## PdAg2O2 (Immm, orthorhombic)
GGA-PBE results
formation energy: -0.19 eV/atom